{"formula": "MnPt2Ni4", "sg": "C2/m, No. 12", "xc": "PBEsol", "net moment [μB/atom]": 0.9}
{"formula": "Zr4V5", "sg": "I4/mmm, No. 139", "xc": "r2SCAN", "net moment [μB/atom]": 1.0}
{"formula": "VSnNbS6", "sg": "R3", "xc": "r2SCAN+D3(BJ)", "net moment [μB/atom]": 0.1}
{"formula": "RhCu", "sg": "Pm-3m", "xc": "optB88-vdW", "net moment [μB/atom]": 0.5}
{"formula": "UPt2Ge2", "sg": "P4/nmm, No. 129", "xc": "PBEsol", "net moment [μB/atom]": 0.4}
{"formula": "Fe3RhPt2", "sg": "P3m1, No. 156", "case": "lattice fixed to that of Ru3RhPt2", "xc": "rMS-RPBEl", "net moment [μB/atom]": 1.6}
{"formula": "Fe3As2O8", "sg": "P-1, No. 2", "case": "+2% (001) biaxial strain, out-of-plane dimension fixed", "xc": "r2SCAN", "net moment [μB/atom]": 0.9}
{"formula": "Sr2Rh2Co", "sg": "Immm, No. 71", "xc": "PBEsol", "net moment [μB/atom]": 0.4}